Calculated properties

Formula & Space group & System & Method & Remark & Theoretical energy gap [eV] \\
\hline
V$_4$ZnC$_2$As & P-6m2 & [11-20] axis strained uniaxially by +1.5% & HSE12s & - & 0.00 \\
In7P2As3Sb2 & R3m & +1.5% uniaxial strain along [0001], other dimensions held & HSE06 & - & 0.00 \\
Ti4MoGeSi2 & Imm2 & -2.4% biaxial strain in the (001) plane & HSE06 & - & 0.00 \\
Nb$_3$VAs$_4$Te$_4$ & C2 & external pressure of 6 GPa & PBEsol+DMFT & - & 0.00 \\
SrCoF$_6$ & R-3m & - & HSE06 & doubtful: the cell isn't fully relaxed & 0.00 \\
CaScPb$_6$ & P4/mmm & - & HSE06 & - & 0.00 \\
Sn$_6$Ge$_5$C & P3m1 & - & HSE06 & - & 0.00 \\
ordered In$_{0.2}$Al$_{0.8}$As$_{0.8}$Sb$_{0.2}$ & R3m & ε$_{biax}$ = +1% in the (0001) plane & PBEsol & - & 0.47 \\